crystal	symmetry	case	theory	remark	result
the gas-phase dissociation LaCp2H → LaCp2 + H	-	-	B2GP-PLYP-D3(BJ)//ωB97X-D3(BJ)	not checked against measurements	bond dissociation energy at 0 K 2.83 eV
C	Fd-3m	O on C's site next to O on C's site, charge +1, spin 1/2, about Cs symmetry, nucleus: C with 4 C at 1.54 to 1.55 Å, 2.51 Å from the atom with the most spin, mean of 2 alike	r2SCAN on HSE06 geometries	in a test radical the isotropic part was over 25% off the all-electron value	isotropic ¹³C hyperfine coupling a 15.1 MHz; axial ¹³C hyperfine coupling b (A∥ = a + 2b) 1.43 MHz
the first transition state in the aqueous oxidation of the Ga-P bond of Ga(OH)2(H2O)-PH2 (a cluster model of GaP) by H2O2	-	2 further explicit waters, etchant at 1 mol/L, multistep oxidation; at this point: Ga-O forms and 2 H transfers	ωB97M-V/SMD//B3LYP-D4	-	Ga-P Wiberg bond order (bond to the leaving group) 0.94; intrinsic atomic orbital charge on the central Ga 1.05 e; intrinsic atomic orbital charge on the leaving P -0.22 e; Ga-O Wiberg bond order (forming bond) 0.39
SiHI2 adsorbed on Si-terminated tetragonal MoSi2(112) precovered with 2.4 (CH3)3CN per nm²	-	1.65 nm² cell	optB88-vdW//rev-vdW-DF2	the same calculation in rev-vdW-DF2 missed its lab check on clean surfaces; an adsorbed state may be short-lived; the clean surface's cell may differ in width	change in adsorption energy from the clean surface (positive if weaker) 0.44 eV
lanthanum-doped HfO2, antipolar orthorhombic phase (Pbca), 6.25% of cation sites doped, 1.56% of oxygen sites vacant as compensation	-	in-plane cell vectors of the polar phase's (111) plane scaled by -1% biaxial strain, own orientation of lowest energy, one special quasi-random Hf30La2O63 cell	LDA	not checked against measurements	shortest edge of the pseudocubic cell 4.959 Å; middle edge of the pseudocubic cell 5.021 Å; longest edge of the pseudocubic cell 5.187 Å
antipolar orthorhombic (Pbca) Hf0.5Zr0.5O2 co-doped with 3.12 cat.% Ca and 6.25 cat.% Ta	-	zero stress, one Zr15Hf14Ta2CaO64 special quasirandom structure (SQS)	r2SCAN+rVV10	-	volume per cation site 33.25 Å³
the reaction Hf(NH2)CpCl3* → Hf(HCl)Cp(NH)Cl2* on Hf/N-terminated HfN(100)	-	-	harmonic transition-state theory on optB88-vdW//rev-vdW-DF2	the same calculation in rev-vdW-DF2 missed its lab check on barriers; the path's real top is probably higher; probably too high; only an estimate, as no saddle converged	log10 of the forward rate constant in s⁻¹ (200 °C) -11.6; log10 of the forward rate constant in s⁻¹ (300 °C) -7.0; log10 of the forward rate constant in s⁻¹ (400 °C) -3.8
AbC AbC-stacked SnSSe/ZrSe2 heterobilayer with SnSSe on top, ordered Se-Sn-S from the bottom	-	stacking listed bottom to top, anions in uppercase, layers strained to a common in-plane lattice constant	LDA	not checked against measurements; rough, as the gap is nearly or fully closed	interlayer spacing between the facing atomic planes 2.820 Å; electrostatic potential step (vacuum above minus below) -292.9 mV; interlayer shear mode of rigid layers 18.8 cm-1; interlayer breathing mode of rigid layers 35.8 cm-1
decomposition of surface-bound CH3CH2OH to surface-bound CH2CH2OH and H on Ru(0001) with 11.8 coadsorbed F atoms per nm²	-	simulation cell of 1.02 nm² in the surface plane	r2SCAN+rVV10//rev-vdW-DF2	the same calculation in rev-vdW-DF2 missed its lab check on clean surfaces' barriers; the barrier may be too high, as the path starts above the reactants' lowest state; any barrier to entering the layer is left out	energy of the transition state relative to the gas-phase reactant -0.10 eV
alpha-alumina	R-3c, rhombohedral	C_Al-Y_Al associate, charge +2, spin 1/2, about C1 symmetry, nucleus: O with 4 Al at 1.88 to 2.05 Å, 2.34 Å from the atom with the most spin	HSE06	-	isotropic ¹⁷O hyperfine coupling a -37.1 MHz; axial ¹⁷O hyperfine coupling b (A∥ = a + 2b) -38.8 MHz; quadrupole coupling eQVzz/h of ¹⁷O -1.95 MHz; field-gradient asymmetry η 0.57; net spin on the atom (in its Voronoi cell) 0.226 electrons; net s spin on the atom (in its PAW sphere) 0.006 electrons
Ir50Ti50 (amorphous)	-	quenched from the melt	PBEsol	a learned potential made the glass	shortest distance from Ir to the nearest Ir 2.55 Å; shortest distance from Ir to the nearest Ti 2.35 Å; shortest distance from Ti to the nearest Ti 2.61 Å
2H-aluminum nitride	-	Si_Al-V_N associate, net magnetization 0 μB (q = -2), 1 μB (q = -3)	HISS	one charge is never the lowest (negative U); this method missed its lab check	transition level above valence band (-2/-3) 5.52 eV; transition level below conduction band (-2/-3) 1.10 eV
beta-silicon nitride	P63/m, hexagonal	C_Si-C_Si associate, total magnetization (μB): 0 for q = 0, 1 for q = -1, metastable minimum for q = -1	HISS	one charge is never the lowest (negative U); the pair isn't bound at some charges	mass-weighted displacement ΔQ between the charge states (0/-1) 0.94 amu^½ Å; largest displacement of an atom between the charge states (0/-1) 0.15 Å
the reaction HCOOH* → COOH* + H* on Mo(321) precovered with 2.4 (Cp) per nm²	-	1.67 nm² cell	rev-vdW-DF2	not checked against measurements; the layer has a lower arrangement that the search missed	reaction energy (each species adsorbed separately) -0.33 eV
amorphous In-Ga-Zn oxide (In:Ga:Zn = 5:1:6)	-	O atom (bonded to 2 In and 1 Ga; to 2 In and 2 Ga without the defect; 3.04 Å from the defect) at interstitial H (charge +1; as a hydroxyl; nearest metals In at 2.6 Å, In at 2.7 Å, In at 2.7 Å, Zn at 2.9 Å and Ga at 2.9 Å)	r2SCAN	not checked against measurements; a learned potential made the glass; includes a lasting rearrangement of the glass; without the cell's charged background, about 0.2 eV higher per unit of positive charge; with the core hole its sign may differ	initial-state O 1s binding-energy shift (relative to its element's mean in the defect-free film) 0.06 eV; initial-state O 1s binding-energy shift (relative to the same atom without the defect) -0.87 eV
W(110), with half a layer of O in threefold hollows (2×1)	-	band of the antisymmetric deformation of CH3 bonded to Si (6 modes per cell) at the reacting site after the step SiMe3(NMe2) → SiMe3* + NMe2*, 1.1 nm² cell	r2SCAN+rVV10	such values missed their lab check in r2SCAN+rVV10; the product may have lower forms	harmonic wavenumber of the band's lowest mode 1420 cm-1; harmonic wavenumber of the band's highest mode 1448 cm-1
amorphous ternary oxide containing gallium and zinc in a mole ratio of 1 to 1	-	O atom (bonded to 2 Ga and 2 Zn; to 2 Ga and 1 Zn without the defect; 3.93 Å from the defect) at interstitial H (charge +1; as a hydroxyl; nearest metals Ga at 2.4 Å, Ga at 2.4 Å, Zn at 2.5 Å, Zn at 2.6 Å and Zn at 2.9 Å)	LAK on r2SCAN geometries	such values missed their lab check; a learned potential made the glass	quadrupole coupling C_Q of ¹⁷O 2.37 MHz
cleavage of the Ga–O bond by H3PO4 in water for the GaF2(H2O)-OGa(OH)2(H2O) cluster model of Ga2O3	-	3 added explicit waters, c(etchant) = 1 mol/L, via initial addition of the new group to the metal	ωB97M-V/C-PCM//B3LYP-D4	this method missed its lab check; the change with temperature is unreliable; the metal has fewer neighbors than in many solids, so may react far more easily than its film; the metal may hold too few waters; ωB97M-V's barriers on metals are below measured ones; forms with a further bridge, which can be much lower, were left out	log10 of the Eyring rate per bond in s⁻¹ (80 °C, 1 mol/L of etchant) 7.9; log10 of the Eyring rate per bond in s⁻¹ (160 °C, 1 mol/L of etchant) 8.7
reconstructed amorphous HfO2 with F	-	recoil ejection of HfF from the surface, 26.12 eV recoil along the outward surface normal applied to HfF as a unit, bridging ligands included, 4 Hf-O, 2 Hf-F and 1 F-Hf surface bonds, Hf 3.49 Å beneath the topmost atom, 1.19 nm² supercell, T = 0 K, single MD trajectory, fragment taken as the kicked atoms with any ligands carried along, less any that detached	r2SCAN molecular dynamics	a learned potential made the glass	force pulling the departing fragment back (at 97.76 fs) 0.85 eV/Å; force pulling the departing fragment back (at 117.91 fs) 0.45 eV/Å; force pulling the departing fragment back (at 138.57 fs) 0.78 eV/Å; force pulling the departing fragment back (at 159.58 fs) 0.24 eV/Å; force pulling the departing fragment back (at 180.8 fs) 2.37 eV/Å; force pulling the departing fragment back (at 204.5 fs) 1.40 eV/Å
on-surface decomposition Al(CH3CH(CH2)CH3)* → Al* + CH3CH(CH2)CH3* over Al/Ru-terminated RuAl(110)	-	-	harmonic transition-state theory on optB88-vdW//rev-vdW-DF2	the same calculation in rev-vdW-DF2 missed its lab check on barriers	log10 of the forward rate constant in s⁻¹ (200 °C) 3.0; log10 of the forward rate constant in s⁻¹ (300 °C) 4.6; log10 of the forward rate constant in s⁻¹ (400 °C) 5.8; log10 of the backward rate constant in s⁻¹ (300 °C, per site at unit coverages) 7.2
intermediate of the Ga(OH)F(H2O)-NHGa(OH)2(H2O) + F⁻ reaction (Ga–N cleavage, aqueous, GaN cluster model)	-	3 further explicit waters, etchant at 1 mol/L, a path on which the metal first binds the new group; at this point: with the bond whole and a new group other than water on the metal	B3LYP-D4/C-PCM	-	Ga-N distance (bond to the leaving group) 1.944 Å
shorted metal-ferroelectric-metal structure of Pca2_1 HfO2(001) with N-terminated HfN(111) as top and bottom electrodes	-	8 cation planes thick, rock-salt HfN strained to fit the film, abrupt single-domain model, polarization counted from cubic fluorite, at the interface that the polarization points away from	r2SCAN+rVV10	not checked against measurements; the electrode is strained by up to 5.8%; an electrode reconstructed; the film reconstructed here	areal density of contacts from the film's Hf to the electrode's Hf 14.0 per nm²; shortest length of contacts from the film's Hf to the electrode's Hf 3.09 Å; mean length of contacts from the film's Hf to the electrode's Hf 3.75 Å
Sn_4 on ML 1T-PtSe2	-	not reacted with the substrate	rev-vdW-DF2	the same calculation in r2SCAN+rVV10 missed its lab check	energy of the heaped or upright form less the flat-lying form 0.26 eV
aqueous-phase scission of the Si-O linkage by OH⁻ in the Si(CH3)F2-OSiH3 cluster representing an organosilicate low-κ dielectric	-	3 added explicit waters, c(etchant) = 1 mol/L, along the associative path	DLPNO-CCSD(T)/CBS//B3LYP-D4 plus ωB97M-V/SMD solvation	this method missed its lab check	Gibbs energy of the reactant complex relative to the separated reactants (25 °C) 39.3 kJ/mol; Gibbs energy of the first transition state relative to the separated reactants (Si-O forms and H transfer, 25 °C) 46.2 kJ/mol; Gibbs energy of the intermediate relative to the separated reactants (adduct, 25 °C) -24.9 kJ/mol; Gibbs energy of the second transition state relative to the separated reactants (Si-O breaks, 25 °C) 25.0 kJ/mol; Gibbs energy of the product complex relative to the separated reactants (25 °C) -15.1 kJ/mol